Within HSE06 hybrid DFT, GeH2I2 [C2/m] is found to have a mean electron mass of 0.33 electron masses. Within BLYP, ScO2 [C2/m] (+2.4% biaxial strain in the (001) plane, other dimensions held) is found to have a mean electron mass of 1.59 electron masses. Within TM, PbZnOTe [No. 186] (remark: doubtful: the cell isn't fully relaxed) is found to have a mean electron mass of 0.34 electron masses. Within DFT (PBEsol), rock-salt RbF [No. 225] (-1% uniaxial strain along [001]) is found to have a mean electron mass of 0.46 electron masses. Mg6SnO8 [Fm-3m] (+1.5% biaxial strain in the (001) plane) was studied in r2SCAN meta-GGA, where its mean electron mass equals 0.36 electron masses. the strontium sulfide SrS3 [No. 41] (-1.2% biaxial strain in the (001) plane) was studied in DFT-LDA, where its mean electron mass equals 0.61 electron masses. Al4BPAs4 [No. 44] was studied in r2SCAN meta-GGA, where its mean electron mass equals 0.33 electron masses. Within r2SCAN meta-GGA, Sr4SSe3 [No. 65] (remark: doubtful) is found to have a mean electron mass of 0.40 electron masses. Within r²SCAN+rVV10, PbCO3 [Pmmn] (at 2 GPa) is found to have a mean electron mass of 1.38 electron masses. coesite (SiO2) was studied in HSE06 hybrid DFT, where its mean electron mass equals 0.47 electron masses. In the lab, SiO2 (amorphous) shows an electron mass of 0.5 m_e (film, tunnelling effective mass, thermally grown thin oxide, Fowler-Nordheim tunnelling). Within rVV10, C4H9N7 [No. 11] (at 6 GPa) is found to have a mean electron mass of 2.82 electron masses. Within DFT (PBEsol), the strontium calcium oxide SrCa3O12 [No. 5] is found to have a mean electron mass of 1.49 electron masses.